Formula, System, Theory, Remark, Result
CH3OH(ads) on Cl-precovered Rh(111) with an Cl areal density of 7.0 × 10^14 cm⁻², 1.01 nm² cell, RPBE//rev-vdW-DF2, the same calculation in rev-vdW-DF2 missed its lab check on clean surfaces, adsorption energy (negative if bound) 0.41 eV; change in adsorption energy from the clean surface (positive if weaker) 0.44 eV
Al(C2H5)2(acac) on Al/Co-terminated CoAl(110), acac: acetylacetonate, optB88-vdW//rev-vdW-DF2, the same calculation in rev-vdW-DF2 missed its lab check; the program warned about an electronic state, "adsorption energy (negative if bound) -1.91 eV; formation energy (against Al(s), CH4(g), H2O(g) and H2(g)) 3.93 eV"
Al(C2H5)2Cl adsorbed on Al-terminated γ-TiAl(110), -, r²SCAN+rVV10//rev-vdW-DF2, "the same calculation in rev-vdW-DF2 missed its lab check; some starts fell apart, so it may be short-lived; the slab's lower magnetic state isn't used", "adsorption energy (negative if bound) -1.67 eV; formation energy (against Al(s), CH4(g), HCl(g) and H2(g)) 0.34 eV"
"HfCp2Cl2 adsorbed on diamond(100)-(2×1), with one H on each dimer atom", "coverage 0.99 per nm², intact", rev-vdW-DF2//r²SCAN+rVV10, not checked against measurements, adsorption energy (negative if bound) -0.54 eV
"Si(nPr)Cl3 adsorbed on Si(100)-(2×1), with one H on each dimer atom", "coverage 0.85 per nm², intact", rev-vdW-DF2//r²SCAN+rVV10, not checked against measurements, adsorption energy (negative if bound) -0.41 eV
CO2 adsorbed on Ir(111)-(2×2)-O with 0.25 ML O in fcc hollows, "coverage 0.98 per nm², intact", vdW-DF2, not checked against measurements, adsorption energy (negative if bound) -0.22 eV
CH3 adsorbed on bare C54-TiSi2(001), "coverage 0.64 per nm², intact", optB88-vdW, "not checked against measurements; the thin slab distorts; the surface is metastable, as it has a lower form", adsorption energy (negative if bound) -2.31 eV
AlCl3 on hydroxylated anatase TiO2(001) with 4.7 terminal OH per nm², "coverage 0.78 per nm², intact", HSE06-D3//r²SCAN+rVV10, "not checked against measurements; the real surface's reconstruction is left out; counts from the monomer, though the vapour can be largely dimers", adsorption energy (negative if bound) -2.39 eV